We ran HSE06 on the Ga(Si)-F(i) complex in silicon (Si) and found that its E_bind (Fermi energy at the valence band edge, positive means attraction) is 0.85 eV, its E_bind (Fermi energy at mid-gap, positive means attraction) is 0.85 eV, its E_bind (Fermi energy at the conduction band edge, positive means attraction) is 0.17 eV and its E_bind (neutral pair from neutral constituents, positive means attraction) is 1.99 eV. When the (001) surface plane of calcium thiogallate (CaGa2S4) (Fddd, No. 70) (outermost layer a half-occupied layer of Ca, subsurface S, Ga2S2, S, Ca and S) is calculated with r2SCAN, the average surface formation energy is 0.52 J m-2, the filled surface-state level above Ev is 0.37 eV and the azimuthally averaged mean surface stress (tensile > 0) is -0.3 N/m. When the (101) surface of YCo2Ge2 (I4/mmm) (ending in half a plane of Y over Co) is calculated with r2SCAN, the direction-averaged surface stress (tensile positive) is 0.0 N/m. When the Hf(In)-Va(O) complex in bixbyite indium oxide (Ia-3, No. 206) is calculated with HSE06, the total magnetic moment in charge state +3 is 0 μB, the total magnetic moment in charge state +2 is 1 μB and the total magnetic moment in charge state +1 is 0 μB. When SrTi2O5(100) surface (C2, No. 5) (outermost layer O, subsurface TiO, from the bulk band edges) is calculated with HSE06, the ionization potential is 7.00 eV. We ran HSE06 on CuInGeSe4(001) surface (I-4, No. 82) (outermost layer 2 Se, subsurface CuIn, from the bulk band edges) and found that its conduction band minimum below the vacuum level is 4.17 eV. We ran r2SCAN on V2Fe3Ge2(10-11) surface (R3m, No. 160) (outermost layer Ge, subsurface Fe, V, Fe, Ge and Fe and, on the other side, outermost layer V, subsurface Fe, Ge, Fe, V and Fe) and found that its average surface formation energy is 2.77 J m-2 and its azimuthally averaged mean surface stress (tensile > 0) is 2.0 N/m. We ran r²SCAN with HSE06 band edges on a F(O) center in Ba2Sn3O8 (C2/m, No. 12) (Wyckoff 4i, x = 0.4, y = 0, z = 0.52, growth conditions giving the defect its lowest formation energy) and found that its E_form at the VBM (q = +1) is -2.16 eV and its E_form at the VBM (q = -1) is 4.91 eV. When Zn vacancy in Ba3ZnON2 (P4/mmm) is calculated with HSE06, the (3+/2+) level relative to the valence band maximum is 0.57 eV and the (3+/2+) level's depth below the conduction band minimum is 0.72 eV. When Nb on Mg's site in Mg2NbN3 (C2/c) is calculated with DD-RSH-CAM (remark: further charges may be stable), the (3+/2+) level relative to the valence band maximum is 1.82 eV, the (3+/2+) level's depth below the conduction band minimum is 0.98 eV, the (2+/+) level relative to the valence band maximum is 2.17 eV and the (2+/+) level's depth below the conduction band minimum is 0.63 eV. We ran r2SCAN on Er(SeO3)Cl(001) surface (Pnma, No. 62) (outermost layer OCl, subsurface Se) and found that its surface energy γ is 0.79 J m-2. We ran r2SCAN on the (110) surface of CeSi2P6 (Cmc21) (ending in P over 2 P, CeSiP, SiP, P, Ce and P) and found that its vacuum work function is 5.04 eV.